DFT results

Calculations on Mg2GaSbN4 (space group Pmn21) with DFT-HSE06 yield a calculated direct band gap of 2.70 eV and a ρ of 4.81 g/cc. With DFT-r2SCAN, we obtain for the zirconium aluminum tin silicide Zr$_{30}$AlSn$_{18}$Si$_5$ (space group R$\bar{3}$m) a ρ of 7.27 g/cc, an energy relative to the most stable decomposition products of 0 meV atom⁻¹, a cohesive energy of 5.50 eV atom⁻¹ and a Fermi-level density of states of 0.50 per eV per atom. Calculations on the Th-Al compound ThAl$_{12}$ (space group I4/mmm) with r²SCAN, harmonic yield a frequency of the lowest-lying optic mode at the Brillouin-zone centre (r²SCAN, imaginary taken as negative) of 91 cm-1, a r2SCAN maximum zone-center phonon frequency without the nonanalytic correction of 429 cm-1, a lowest r2SCAN vibrational frequency among modes that double the unit cell (negative for an imaginary mode) of 55 cm-1, a softest unstable phonon frequency calculated with the r2SCAN functional (negative, or 0 if there is none) of 0 cm-1, a maximum phonon energy ħω_max (r²SCAN) of 453 cm-1 and a mode-averaged phonon frequency ω$_{avg}$ from the r2SCAN meta-GGA of 218 cm-1. With HSEsol, we obtain for Mg7Cd8BeSe8S8 (space group Cm) a volume of 24.4 Å3/atom. Calculations on Li16Mn7MoTe8O48 (space group R3) with r²SCAN+U yield a B$_0$ of 152 GPa. With r²SCAN+rVV10, we obtain for the silver bismuth sulfide Ag$_3$Bi$_8$S$_{13}$ (space group C2/m) a shear modulus of 19 GPa and a Young modulus of 52 GPa. Calculations on beta-Gd$_2$Mo$_3$O$_{12}$ (001) (space group P$\bar{4}$2$_1$m) with r²SCAN+U yield a ΔE_H* (anion site) of 0.15 eV. With evGW0 from r²SCAN, we obtain for the barium strontium indium oxide Ba$_2$SrIn$_2$O$_6$ (space group I4/mmm) a smallest direct gap from eigenvalue self-consistent GW0 of 3.50 eV. With DFT-HSE06, we obtain for the hafnium titanium oxide Hf$_2$TiO$_6$ (space group P4$_2$/mnm) a calculated direct band gap of 4.38 eV. Calculations on the calcium indium nitride Ca$_4$In$_2$N (space group I4$_1$/amd) with DFT-r2SCAN yield an enthalpy of formation of -0.80 eV atom⁻¹. With r²SCAN+rVV10, we obtain for the (01-15) surface of Ca3EuO4 (space group R-3m) a surface energy γ of 1.06 J m-2. Calculations on a neutral O-site vacancy in silver bismuth oxide Ag$_4$Bi$_2$O$_5$ (space group Pnna) (O-rich conditions) with DFT-r2SCAN yield a ΔE$_f$ of 2.36 eV. With DFT-r2SCAN, we obtain for SrCa2Mg (space group P4mm) a volume of 40.4 Å3/atom. Calculations on the scandium osmium phosphide ScOsP (space group Ima2) with DFT-r2SCAN yield a ρ of 9.87 g/cc, a cohesive energy of 6.27 eV atom⁻¹ and a Fermi-level density of states of 0.36 per eV per atom. Calculations on the vanadium boride VB (space group Fm$\bar{3}$m) with DFT-r2SCAN yield a ρ of 5.27 g/cc, a cohesive energy of 5.92 eV atom⁻¹ and a Fermi-level density of states of 0.235 per eV per atom. As measured, VB (CrB type, Cmcm) has a density of 5.44 g/cm³ (pycnometry). Calculations on Hf$_3$PSe$_3$ (space group I4$_1$32) with r²SCAN+rVV10 yield a volume of 20.9 Å3/atom. Calculations on the zirconium oxide Zr$_2$O (space group P$\bar{3}$m1) with DFT-r2SCAN yield a volume of 16.1 Å3/atom. With r²SCAN+rVV10, we obtain for Ag$_2$HgGeTe$_2$S$_2$ (space group Fmm2) a ρ of 6.19 g/cc, an energy relative to the most stable decomposition products of 71 meV atom⁻¹ and a cohesive energy of 2.94 eV atom⁻¹. With RPBE, we obtain for the (010) face of cobalt tin arsenide Co$_2$SnAs (space group P2$_1$/c) an adsorption energy of intact H$_2$ (RPBE) of -0.13 eV. With DFT-r2SCAN, we obtain for the cesium erbium tungsten oxide CsErW$_2$O$_8$ (space group C2/c) an electronic contribution to the dielectric constant from r2SCAN of 4.25. With DFT-HSE06, we obtain for rutile TiO$_2$ a calculated energy gap of 3.38 eV. Experiment gives it a band gap of 3.0 eV (rutile, bulk). Calculations on the hafnium telluride HfTe (space group P$\bar{6}$m2) with DFT-r2SCAN yield a ρ of 10.84 g/cc, an energy relative to the most stable decomposition products of 42 meV atom⁻¹, a cohesive energy of 5.08 eV atom⁻¹ and a Fermi-level density of states of 0.09 per eV per atom. Calculations on the Mg-Ti-Rh compound Mg$_2$TiRh$_3$ (space group P$\bar{3}$m1) with DFT-r2SCAN yield a signed spin polarisation of the current (majority +, minority −) of 0.00 %, a minimum plasma frequency over all directions of 4.52 eV, a plasma frequency maximized over polarization directions of 4.90 eV, a resistivity–mean free path product of 13.5 10⁻¹⁶ Ω m², a (ρλ)_min (best transport axis) of 12.9 10⁻¹⁶ Ω m² and a worst-axis ρλ product of 14.8 10⁻¹⁶ Ω m². Calculations on the yttrium zirconium nitride YZrN$_2$ (space group R$\bar{3}$m) with revTPSS yield a volume of 13.1 Å3/atom.